crystal & symmetry & case & theory & result \\
\hline
LaGa2AlN4 & P3_121, No. 152 & (10-10) slab & DFT (r2SCAN) & γ_surf 1.80 J/m^2 \\
Ag2ZnSiTe4 & I-4, No. 82 & temperature: 600, bands: hse06, carriers: holes, doping: 19 & AMSET without the carriers' screening of phonons (r²SCAN's bands fitted to HSE06's, with spin-orbit coupling) & p-type Seebeck coefficient S (10¹⁹ cm⁻³, 600 K, AMSET) 360 uV/K; (S²σ)_max for hole doping (AMSET, T = 600 K) 17.3 μW/(cm K²); AMSET best-axis power factor S²σ at optimal hole doping at 600 K 18.2 μW/(cm K²); AMSET peak σS² along the most favorable axis divided by σS² along the least favorable axis at equal p-type doping and 600 K 1.2; peak p-type ZT at 600 K with an assumed lattice thermal conductivity 0.62 \\